At the r2SCAN level, Au3HfSc2 in Cmmm, #65 shows a partial DOS of Sc 3d states at E_F per eV and Sc atom of 0.98, a partial DOS of Hf 5d states at E_F per eV and Hf atom of 1.39 and a partial DOS of Au 5d states at E_F per eV and Au atom of 0.12.

According to r2SCAN, Bi2IrZr6 in P-62m, #189 has a partial DOS of Zr 4d states at E_F per eV and Zr atom of 0.75, a partial DOS of Ir 5d states at E_F per eV and Ir atom of 0.30, a partial DOS of Bi 6s states at E_F per eV and Bi atom of 0.005 and a partial DOS of Bi 6p states at E_F per eV and Bi atom of 0.052.

According to r2SCAN, GaZn3Au7 in C2/m, #12 has a partial DOS of Au 5d states at E_F per eV and Au atom of 0.061, a partial DOS of Zn 3d states at E_F per eV and Zn atom of 0.008, a partial DOS of Ga 4s states at E_F per eV and Ga atom of 0.083 and a partial DOS of Ga 4p states at E_F per eV and Ga atom of 0.36.

At the r2SCAN level, Al4InPt3La2 in P-4m2, #115 shows a partial DOS of La 5d states at E_F per eV and La atom of 0.90, a partial DOS of La 4f states at E_F per eV and La atom of 0.083, a partial DOS of Pt 5d states at E_F per eV and Pt atom of 0.26, a partial DOS of In 5s states at E_F per eV and In atom of 0.022, a partial DOS of In 5p states at E_F per eV and In atom of 0.29 and a partial DOS of Al 3p states at E_F per eV and Al atom of 0.51.

At the r2SCAN level, Cu3Ca5 in I4/mcm, #140 shows a partial DOS of Ca 3d states at E_F per eV and Ca atom of 0.49 and a partial DOS of Cu 3d states at E_F per eV and Cu atom of 0.050.

According to r2SCAN, Zn3Pd9La in C2/m, #12 has a partial DOS of La 5d states at E_F per eV and La atom of 0.40, a partial DOS of La 4f states at E_F per eV and La atom of 0.038, a partial DOS of Pd 4d states at E_F per eV and Pd atom of 0.25 and a partial DOS of Zn 3d states at E_F per eV and Zn atom of 0.009.

At the r2SCAN level, Nb3Ti4 in P21/m, #11 shows a partial DOS of Ti 3d states at E_F per eV and Ti atom of 1.18 and a partial DOS of Nb 4d states at E_F per eV and Nb atom of 0.95.

At the r2SCAN level, AlEr2Si2 in Immm, #71 shows a partial DOS of Er 5d states at E_F per eV and Er atom of 0.70, a partial DOS of Al 3p states at E_F per eV and Al atom of 0.15 and a partial DOS of Si 3p states at E_F per eV and Si atom of 0.20.

At the r2SCAN+rVV10 level, La4GeSb2Te in P2/m, #10 shows a partial DOS of Te 5s states at E_F per eV and Te atom of 0.00 and a partial DOS of Te 5p states at E_F per eV and Te atom of 0.013.

According to r2SCAN, YIn2 in Imma has a partial DOS of Y 4d states at E_F per eV and Y atom of 1.10, a partial DOS of In 5s states at E_F per eV and In atom of 0.033 and a partial DOS of In 5p states at E_F per eV and In atom of 0.25.

At the r2SCAN+rVV10 level, Sr3Ag2As4 in C2/m shows a partial DOS of Sr 4d states at E_F per eV and Sr atom of 0.047, a partial DOS of Ag 4d states at E_F per eV and Ag atom of 0.020, a partial DOS of As 4s states at E_F per eV and As atom of 0.020 and a partial DOS of As 4p states at E_F per eV and As atom of 0.16.

According to r2SCAN, AlV5 in Cmmm, #65 has a partial DOS of V 3d states at E_F per eV and V atom of 0.86 and a partial DOS of Al 3p states at E_F per eV and Al atom of 0.10.

According to r2SCAN, TlPd2Li4Ge in P-4m2, #115 has a partial DOS of Pd 4d states at E_F per eV and Pd atom of 0.28, a partial DOS of Tl 6s states at E_F per eV and Tl atom of 0.055, a partial DOS of Tl 6p states at E_F per eV and Tl atom of 0.87, a partial DOS of Ge 4s states at E_F per eV and Ge atom of 0.054 and a partial DOS of Ge 4p states at E_F per eV and Ge atom of 0.74.

According to r2SCAN, IrRuTe4 in P2/m, #10 has a partial DOS of Ru 4d states at E_F per eV and Ru atom of 0.82, a partial DOS of Ir 5d states at E_F per eV and Ir atom of 0.73, a partial DOS of Te 5s states at E_F per eV and Te atom of 0.096 and a partial DOS of Te 5p states at E_F per eV and Te atom of 0.42.

According to r2SCAN, SnNiCe in Pnma, #62 has a partial DOS of Ce 5d states at E_F per eV and Ce atom of 0.61, a partial DOS of Ce 4f states at E_F per eV and Ce atom of 1.33, a partial DOS of Ni 3d states at E_F per eV and Ni atom of 0.56, a partial DOS of Sn 5s states at E_F per eV and Sn atom of 0.020 and a partial DOS of Sn 5p states at E_F per eV and Sn atom of 0.49.

At the r2SCAN level, alpha-Pd3Mg shows a partial DOS of Pd 4d states at E_F per eV and Pd atom of 1.11.

According to r2SCAN, Cu10MgCa in Pmmm, #47 has a partial DOS of Ca 3d states at E_F per eV and Ca atom of 0.31 and a partial DOS of Cu 3d states at E_F per eV and Cu atom of 0.087.

According to r2SCAN+rVV10, BiLa4As2Se in P2/m, #10 has a partial DOS of Se 4p states at E_F per eV and Se atom of 0.043.

According to r2SCAN, BiBaO3 in C2/m, #12 has a partial DOS of Ba 5d states at E_F per eV and Ba atom of 0.014, a partial DOS of Bi 6s states at E_F per eV and Bi atom of 0.14, a partial DOS of Bi 6p states at E_F per eV and Bi atom of 0.087 and a partial DOS of O 2p states at E_F per eV and O atom of 0.15.

At the r2SCAN level, FeZrAs2 in P4/nmm, #129 shows a partial DOS of Zr 4d states at E_F per eV and Zr atom of 0.72, a partial DOS of Fe 3d states at E_F per eV and Fe atom of 0.67, a partial DOS of As 4s states at E_F per eV and As atom of 0.023 and a partial DOS of As 4p states at E_F per eV and As atom of 0.12.

According to r2SCAN, Au8Ga in I4/mmm has a partial DOS of Au 5d states at E_F per eV and Au atom of 0.099, a partial DOS of Ga 4s states at E_F per eV and Ga atom of 0.14 and a partial DOS of Ga 4p states at E_F per eV and Ga atom of 0.50.

At the r2SCAN level, Ir3Fe13 in Amm2, #38 shows a partial DOS of Fe 3d states at E_F per eV and Fe atom of 0.30 and a partial DOS of Ir 5d states at E_F per eV and Ir atom of 0.55.

At the r2SCAN+rVV10 level, V2CrSe4S2 in P3m1, #156 shows a partial DOS of Cr 3d states at E_F per eV and Cr atom of 1.12, a partial DOS of V 3d states at E_F per eV and V atom of 0.096, a partial DOS of Se 4p states at E_F per eV and Se atom of 0.023 and a partial DOS of S 3p states at E_F per eV and S atom of 0.37.

At the r2SCAN level, CrV3Ta2 in R-3m, #166 shows a partial DOS of Ta 5d states at E_F per eV and Ta atom of 0.24, a partial DOS of V 3d states at E_F per eV and V atom of 0.42 and a partial DOS of Cr 3d states at E_F per eV and Cr atom of 0.23.